Simulation summary

We ran rVV10 on CdSbO2F [P21/m] (under biaxial strain of -0.5% in the (100) plane) (remark: without LO-TO splitting) and found that its top optical phonon is 619 cm-1.

When TiMoSi4C6 [Pmm2] is calculated with DFT-PBEsol (remark: without LO-TO splitting), the top optical phonon is 859 cm-1.

When In2BiSbS2 [Cm] (-1% uniaxial strain along [010]) is calculated with SevenNet-0+D3(BJ) (machine-learned potential) (remark: without LO-TO splitting), the top optical phonon is 253 cm-1.

We ran PET-OMAD-S (machine-learned potential) on Ga4AlBN6 [R3] (under 6 GPa pressure) (remark: without LO-TO splitting) and found that its top optical phonon is 809 cm-1.